{"compound": "BaGa6", "space_group": "Cmcm, orthorhombic", "method": "PBEsol", "average DOS within approximately ±0.4 eV of the Fermi level [states/eV per atom]": 0.335}
{"compound": "AlZr5C6", "space_group": "C2/m", "method": "HSE06", "average DOS within approximately ±0.4 eV of the Fermi level [states/eV per atom]": 0.272}
{"compound": "Mn2Pd3", "space_group": "I4/mmm, tetragonal", "system": "parallel spins", "method": "r2SCAN", "average DOS within approximately ±0.4 eV of the Fermi level [states/eV per atom]": 0.369, "degree of spin polarisation around EF [%]": -27.71, "largest on-site spin moment [Bohr magnetons]": 4.144, "experiment": "Mn0.80Pd1.20 (alloy, CuAuI type, P4/mmm): ordered moment 4.2 μB (for Mn, 298 K, neutron diffraction)"}
{"compound": "Cu2SnSeTe2", "space_group": "Cmc21, orthorhombic", "method": "PBEsol", "average DOS within approximately ±0.4 eV of the Fermi level [states/eV per atom]": 0.337}
{"compound": "NiCo5Ge3", "space_group": "P63/mcm, hexagonal", "method": "PBEsol+SOC", "average DOS within approximately ±0.4 eV of the Fermi level [states/eV per atom]": 1.092, "largest on-site spin moment [Bohr magnetons]": 0.522, "max. abs. orbital moment on a single atom [Bohr magnetons]": 0.047}
{"compound": "Zr4Fe7Ge6", "space_group": "Im-3m, cubic", "system": "+3% (001) biaxial strain", "method": "PBEsol", "remark": "doubtful", "average DOS within approximately ±0.4 eV of the Fermi level [states/eV per atom]": 0.800, "degree of spin polarisation around EF [%]": -30.94, "largest on-site spin moment [Bohr magnetons]": 1.260, "energy relative to the unstrained structure [meV/atom]": 23.82, "mean in-plane stress σ∥ (positive = tensile) [GPa]": 8.614}
{"compound": "TaMoCo5Pt", "space_group": "C2, monoclinic", "method": "r2SCAN", "average DOS within approximately ±0.4 eV of the Fermi level [states/eV per atom]": 0.628, "degree of spin polarisation around EF [%]": -11.47, "largest on-site spin moment [Bohr magnetons]": 1.175}
{"compound": "Mn16PbGe", "space_group": "C2/m, monoclinic", "method": "AM05", "average DOS within approximately ±0.4 eV of the Fermi level [states/eV per atom]": 1.228}
{"compound": "Ir2Rh4Al3Cd3", "space_group": "Pmmm, orthorhombic", "system": "at the lattice parameters of Ir2Rh4Al3Ga3", "method": "r2SCAN+SOC", "average DOS within approximately ±0.4 eV of the Fermi level [states/eV per atom]": 0.309}
{"compound": "UAsSb", "space_group": "P4/nmm, tetragonal", "method": "PBEsol+D3(BJ)", "average DOS within approximately ±0.4 eV of the Fermi level [states/eV per atom]": 1.931, "largest on-site spin moment [Bohr magnetons]": 1.606}
{"compound": "Ag8InSn2", "space_group": "C2/m", "method": "r2SCAN", "average DOS within approximately ±0.4 eV of the Fermi level [states/eV per atom]": 0.291}
{"compound": "NbGeC2", "space_group": "P3m1, trigonal", "system": "+2% (0001) biaxial strain, out-of-plane dimension fixed", "method": "PBEsol", "average DOS within approximately ±0.4 eV of the Fermi level [states/eV per atom]": 0.332, "energy relative to the unstrained structure [meV/atom]": 13.06, "mean in-plane stress σ∥ (positive = tensile) [GPa]": 7.949}
{"compound": "Sc6AlGaO", "space_group": "P42/mmc, tetragonal", "method": "LDA", "average DOS within approximately ±0.4 eV of the Fermi level [states/eV per atom]": 0.986}
{"compound": "Rh2Ni4In7Sn", "space_group": "Pm, monoclinic", "method": "r2SCAN", "average DOS within approximately ±0.4 eV of the Fermi level [states/eV per atom]": 0.620}
{"compound": "NiZn13", "space_group": "C2/m, monoclinic", "method": "SCAN", "average DOS within approximately ±0.4 eV of the Fermi level [states/eV per atom]": 0.214}
{"compound": "PdNi3", "space_group": "Imm2, orthorhombic", "system": "ferromagnetic", "method": "PBEsol", "average DOS within approximately ±0.4 eV of the Fermi level [states/eV per atom]": 1.657, "degree of spin polarisation around EF [%]": -65.98, "largest on-site spin moment [Bohr magnetons]": 0.688}
{"compound": "Hf2TiNi4Ge4", "space_group": "Immm, orthorhombic", "system": "+1.6% strain along the [010] axis, no transverse cell relaxation", "method": "r2SCAN+rVV10", "average DOS within approximately ±0.4 eV of the Fermi level [states/eV per atom]": 0.412, "energy relative to the unstrained structure [meV/atom]": 2.923, "σ (uniaxial, tension positive) [GPa]": 4.112}
{"compound": "FeBi2", "space_group": "I4/mcm, tetragonal", "system": "↑↑↓↓ spin order", "method": "r2SCAN", "average DOS within approximately ±0.4 eV of the Fermi level [states/eV per atom]": 0.665, "largest on-site spin moment [Bohr magnetons]": 2.956}
{"compound": "SrCuMnGe2", "space_group": "C2", "method": "PBEsol", "remark": "not the ground state", "average DOS within approximately ±0.4 eV of the Fermi level [states/eV per atom]": 0.578, "degree of spin polarisation around EF [%]": -11.82, "largest on-site spin moment [Bohr magnetons]": 2.860, "ΔE relative to the I-4m2 configuration [meV/atom]": 11.14}
{"compound": "WAs", "space_group": "Cmcm, orthorhombic", "method": "PBEsol", "average DOS within approximately ±0.4 eV of the Fermi level [states/eV per atom]": 0.565, "modulus of rigidity (Hill average) [GPa]": 85.12, "polycrystalline Young's modulus (Hill) [GPa]": 225.9, "Voigt-Reuss-Hill Poisson ratio ν_VRH": 0.327, "longitudinal sound speed in the polycrystalline material [km s⁻¹]": 4.902, "transverse sound velocity vt of the polycrystalline aggregate [km s⁻¹]": 2.486}
{"compound": "NaLiCuF6", "space_group": "P-31c", "method": "PBEsol", "average DOS within approximately ±0.4 eV of the Fermi level [states/eV per atom]": 0.350, "degree of spin polarisation around EF [%]": 77.52, "largest on-site spin moment [Bohr magnetons]": 0.496, "ΔE relative to the P312 configuration [meV/atom]": -0.980}
{"compound": "C18H12AgS12", "space_group": "P-1", "method": "LDA", "average DOS within approximately ±0.4 eV of the Fermi level [states/eV per atom]": 0.137}
{"compound": "Ca2Ag7AuP4", "space_group": "Pm", "system": "+1.2% biaxial strain in the (001) plane", "method": "HSE06", "average DOS within approximately ±0.4 eV of the Fermi level [states/eV per atom]": 0.101}
{"compound": "Co6GaAl5", "space_group": "Cmmm, orthorhombic", "system": "+1% (001) biaxial strain", "method": "WC", "average DOS within approximately ±0.4 eV of the Fermi level [states/eV per atom]": 0.527}